DFT results

Experimentally, CoSO4 (phase not stated) has a Curie-Weiss temperature of -45 K (magnetic susceptibility). Experimentally, CoSO4 (β, CuSO4 type) has a Néel temperature of 12 K.
Task: estimate the r2SCAN+U result for CoSO4 in I-4.
Answer: Néel temperature 3.0 K, mean-field estimate of the ordering temperature 4.2 K, Curie-Weiss temperature θ_CW -6.6 K, width of the magnon spectrum 0.93 meV, maximum magnon velocity 0.51 km/s and minimum spin-wave velocity 0.26 km/s

Q: What does r²SCAN give for PtMgP in Pmc2_1?
A: The ρλ figure of merit along the worst transport axis is 81.2 ×10⁻¹⁶ Ω m².

Q: What does r2SCAN+U give for SnCr2GeO8 in C2/m?
A: The Curie point is 109 K, the mean-field estimate of the ordering temperature is 225 K, the Curie-Weiss temperature θ_CW is 225 K, the width of the magnon spectrum is 111 meV, the spin-wave stiffness constant D is 79 meV Å² and the exchange stiffness constant A_ex is 1.0 pJ/m.

Q: What does r2SCAN+U+rVV10 give for MnRb2Cl6 in Fm-3m?
A: The energy separation to the next valence band of the same spin is 0.00 eV.